DFT results

| Formula | Space group | Case | Method | Remark | Formation energy from the elements [eV atom⁻¹] |
|---|---|---|---|---|---|
| Sc$_{4}$Y$_{3}$Te | Cmmm, No. 65 | - | DFT-PBEsol | - | 0.12 |
| Ti$_{3}$Bi$_{2}$Sb | Cmcm, No. 63 | - | DFT-r2SCAN | - | -0.30 |
| CdGeO$_{3}$ perovskite | Pnma, No. 62 | - | DFT-r2SCAN | - | -1.59 |
| Sc$_{5}$In$_{3}$ | C2/m, No. 12 | - | DFT-r2SCAN | doubtful: it includes the strain energy of another functional's geometry | -0.47 |
| MnGeN$_{2}$ | R-3m, No. 166 | - | SevenNet-l3i5 (machine-learned potential) | not the ground state | 0.13 |
| PtPd$_{2}$NiGe$_{4}$ | Pm, No. 6 | - | DFT-r2SCAN | - | -0.40 |
| V$_{5}$MnCo$_{4}$ | P4/mmm, No. 123 | - | DFT-r2SCAN | doubtful | -0.16 |
| TaCoNiAl5 | Pmm2 | - | DFT-PBEsol | - | -0.34 |
| WSn$_{3}$S$_{4}$Se$_{4}$ | Pm, No. 6 | - | vdW-DF-cx | doubtful: it includes the strain energy of another functional's geometry | -0.48 |
| BeZnSiGeAs$_{4}$ | C2, No. 5 | atomic ordering with C2 symmetry | PBEsol+D3(BJ) | doubtful: it includes the strain energy of another functional's geometry | -0.11 |
| KNa2Cl3 | P-3m1 | - | DFT-PBEsol | - | -1.87 |
| Ag$_{2}$Cu$_{2}$Al | Imm2, No. 44 | - | AM05 | doubtful: it includes the strain energy of another functional's geometry | -0.03 |
| Fe6AlGe2 | P-62m | - | DFT-PBEsol | - | -0.10 |
| Zr$_{2}$MnCu | Immm, No. 71 | - | r2SCAN-L | doubtful: it includes the strain energy of another functional's geometry | -0.08 |
| WZnAl$_{2}$ | Pmm2, No. 25 | - | DFT-HSE06 | doubtful: it includes the strain energy of another functional's geometry | -0.01 |
| FeCo | Pnma | - | DFT (LDA) | doubtful: it includes the strain energy of another functional's geometry | 0.10 |
| Rb$_{2}$SrZn$_{2}$S$_{4}$ | C2/m, No. 12 | - | SevenNet-0 (machine-learned potential) | - | -1.25 |
| NpCuAsO | P4/nmm | - | DFT-PBEsol | - | -1.39 |
| Ba$_{2}$BiNbO$_{6}$ | I4/m, No. 87 | - | MACE-MPA-0+D3(BJ) (machine-learned potential) | - | -2.66 |
| Co$_{2}$Pt$_{7}$ | P-31m, No. 162 | - | DFT-HSE06 | - | -0.33 |
| MgPb$_{3}$S$_{3}$Se | Pmmm, No. 47 | - | DFT-r2SCAN | - | -0.83 |
| C$_{10}$H$_{24}$P$_{2}$O$_{4}$ | C2/m, No. 12 | - | HSE06+D3(BJ) | doubtful: it includes the strain energy of another functional's geometry | -0.31 |
| Li$_{4}$CdN$_{2}$ | C2/m, No. 12 | - | DFT-PBEsol | doubtful: it relaxed to a cell whose proportions differ from the given one's by over 8% | -0.33 |
| CuNbS$_{3}$ | P2$_{1}$/m, No. 11 | - | r2SCAN+D3(BJ) | - | -0.82 |
| MnBeZn$_{2}$S$_{4}$ | I-42m, No. 121 | - | DFT-r2SCAN | - | -1.06 |
| Ba$_{2}$Ag$_{4}$Sn$_{3}$Bi | P-4m2, No. 115 | - | vdW-DF-cx | doubtful: it includes the strain energy of another functional's geometry | -0.43 |
| Zn$_{2}$PtO$_{4}$ | Imma, No. 74 | ordered, space group Imma, 62% unlike pairs | DFT-PBEsol | - | -0.72 |
| Hf$_{2}$VSn | P4/mmm, No. 123 | - | SevenNet-l3i5 (machine-learned potential) | doubtful: it relaxed to a cell whose proportions differ from the given one's by over 8% | -0.16 |
| TiCuB | Cmcm, No. 63 | - | DFT-r2SCAN | - | -0.63 |
| Li$_{2}$SiWO$_{6}$ | R-3, No. 148 | ordered, space group R-3, 100% unlike pairs | DFT-PBEsol | - | -2.37 |
| AgPd$_{3}$Au$_{2}$Sn$_{8}$ | Pm, No. 6 | - | PET-OMat-S (machine-learned potential) | - | -0.29 |
| BiNbO$_{4}$ | I4$_{1}$/a, No. 88 | - | SCAN | doubtful: it includes the strain energy of another functional's geometry | -2.19 |